Compound; Symmetry; System; Method; Remark; Result; experimental value
strontium zirconium tin oxide (Sr2ZrSnO6); I4/m, no. 87; -; PBE; doubtful; hole eff. mass (directional harmonic avg.) 2.356 m_0; -
niobium chromium nitride (NbCrN2); P4/mmm, no. 123; +1.5% axial strain in the [100] direction; r²SCAN; -; net magnetic moment μ 0.64 μB/atom; -
ordered Sn0.3Ge0.6Si0.1; R3m, no. 160; (0001) biaxial strain, ε = +1%; PW91; -; average DOS within approximately ±0.2 eV of the Fermi level 0.051 states/eV per atom; -
yttrium scandium indium nitride (YScIn2N4); P2/m, no. 10; -; PET-OMat-S (machine-learned potential); -; compression modulus 161 GPa; -
Se; C2/m, no. 12; under 1.5 GPa; r²SCAN; -; "unit-cell parameter a 6.833 angstrom; unit-cell parameter b 3.781 angstrom; lattice parameter c 5.191 angstrom; volumetric mass density 5.871 g/cm^3; average distance from each atom to its closest neighbor 2.637 angstrom; shortest center-to-vertex distance in the Se coordination polyhedron 2.614 angstrom"; Se (phase not stated) at ambient pressure: density 4800 kg/m³ (at STP)
wurtzite SiC; -; ε_biax = +1.5% in the (0001) plane, all other strains zero; GFN1-xTB (tight binding); -; calculated minimum direct band gap 4.245 eV; unstrained SiC (cubic, F-43m): smallest direct gap 6.0 eV (300 K)
aluminum iodide (AlI3); -; ultrathin sheet, isotropic in-plane strain of +1%; PBEsol; -; calculated E_gap 2.48 eV; -
luzonite-type In0.75Ga0.25As; P-43m, no. 215; -; r2SCAN+rVV10; -; cell volume per atom 26.7 A^3/atom; -
Ti6CN5; C2/m, no. 12; ε_biax = +2.25% in the (100) plane, all other strains zero; GFN1-xTB (tight binding); -; "elastic strain energy 16.20 meV atom⁻¹; direction-averaged in-plane stress σ_ip (positive for tension) 11.26 GPa"; -
BaZrO2Cl2; P4mm; at 16 GPa; PBEsol; -; electron effective mass m* 0.73 m_0; -
intermetallic CrFeZnIn; P4mm, no. 99; -; PBE; -; "volumetric mass density 7.795 g/cm^3; average distance from each atom to its closest neighbor 2.660 angstrom; unit-cell parameter a 3.222 angstrom; lattice parameter c 5.909 angstrom; average distance from the In site to its 14 nearest neighbors 2.941 angstrom"; -
intermetallic HfAl; P-6m2, no. 187; at the lattice parameters of TiAl; PET-OMat-S (machine-learned potential); -; lowest zone-center optical phonon frequency (negative if imaginary) 211.1 cm⁻¹; -